Calculated properties

LaPd2Al2 in P4/nmm, No. 129, biaxial ε_∥ = +0.5%, (001) plane / HSE06 / electronic DOS in a window of about ±0.2 eV centered on the Fermi energy 0.478 states/eV per atom / strain energy 0.232 meV atom⁻¹ / average in-plane stress (tensile positive) 0.600 GPa
Mo2RhS2Se4 in P3m1, No. 156 / rVV10+SOC / electronic DOS in a window of about ±0.2 eV centered on the Fermi energy 0.309 states/eV per atom
HfZr3Sb2P2 in P3m1, No. 156, biaxial ε_∥ = -0.5%, (10-10) plane / r²SCAN / electronic DOS in a window of about ±0.2 eV centered on the Fermi energy 0.240 states/eV per atom / strain energy 0.689 meV atom⁻¹ / average in-plane stress (tensile positive) -1.085 GPa
Pt5InGe in P4/mmm, No. 123, biaxial ε_∥ = -1.5%, (001) plane / r²SCAN / electronic DOS in a window of about ±0.2 eV centered on the Fermi energy 0.387 states/eV per atom / strain energy 6.762 meV atom⁻¹ / average in-plane stress (tensile positive) -4.611 GPa